Computed values

* Ta3W2Fe [P4/mmm, tetragonal]: r²SCAN+rVV10 DOS within ~0.4 eV of E_F 0.645 states/eV per atom, electron spin polarization in an energy window around E_F 19.78 %, highest spin moment of any atom 1.664 μ_B